Crystal  Space group  Functional  Cell volume per atom [Å3/atom]
MgPb3S2SeTe  P1, #1  DFT (r2SCAN)  27.8